DFT results

r2SCAN predicts that Ta2Si5C7 (R3m) (constrained to the Ti2Si5C7 lattice) has a density of states within about 0.4 eV of the Fermi level of 0.197 states/eV per atom.
r²SCAN+rVV10 predicts that Ti4ZrSe10 (P-3m1) has a density of states within about 0.4 eV of the Fermi level of 0.284 states/eV per atom.
BLYP gives Hf8Ru3Pd (P4/mmm) a density of states within about 0.4 eV of the Fermi level of 0.879 states/eV per atom.
optB88-vdW gives Zn4CuIr3 (Fmmm) a density of states within about 0.4 eV of the Fermi level of 0.415 states/eV per atom.
r²SCAN+D3(BJ) predicts that VSe2 (P-3m1) (ferromagnetic order) has a density of states within about 0.4 eV of the Fermi level of 0.585 states/eV per atom, a spin polarisation near the Fermi level of 77.99 % and a largest spin moment on one atom of 1.318 μB.
r2SCAN gives Co2Ti3Si3 (Cmcm) (uniaxial [010] strain of +2.4%, laterally clamped) a density of states within about 0.4 eV of the Fermi level of 0.748 states/eV per atom, an energy relative to the unstrained cell of 6.221 meV/atom and a uniaxial stress, positive in tension of 6.492 GPa.
r2SCAN gives Ga2Nb4BC (P-31m) a density of states within about 0.4 eV of the Fermi level of 0.359 states/eV per atom.
optB88-vdW predicts that PdPt2Se6 (P-31c) has a density of states within about 0.4 eV of the Fermi level of 0.328 states/eV per atom.
r²SCAN+D3(BJ) gives SnZr3Se6Te2 (P1) a density of states within about 0.4 eV of the Fermi level of 0.197 states/eV per atom.
r²SCAN+SOC predicts that Zn3Lu2Si (Fmmm) has a density of states within about 0.4 eV of the Fermi level of 0.450 states/eV per atom.
HSE06 gives Au3Ta (Pmmn) a density of states within about 0.4 eV of the Fermi level of 0.262 states/eV per atom, a shear modulus (Hill average) of 67.51 GPa, a Young's modulus (Hill average) of 181.7 GPa, a Poisson's ratio (Hill average) of 0.346, a longitudinal speed of sound in a polycrystal of 3.917 km/s and a transverse speed of sound in a polycrystal of 1.902 km/s.
HSE06 gives Zn2Ni3Y3N2 (R-3m) a density of states within about 0.4 eV of the Fermi level of 0.290 states/eV per atom.